Computed values

cadmium telluromolybdate (P$\bar{4}$2$_1$m, no. 113), O$_{i}$ center by r2SCAN+rVV10 with HSE06 band edges => photoluminescence linewidth at room temperature for recombination of a conduction-band electron with the defect in charge state -1 0.81 eV
trigonal GeO$_2$(10$\bar{1}$1) deposited on orthorhombic Si$_2$CN$_4$(100) by r2SCAN+rVV10 => work of separation per unit area 2.38 J m⁻², interface dipole potential step ΔV -0.13 eV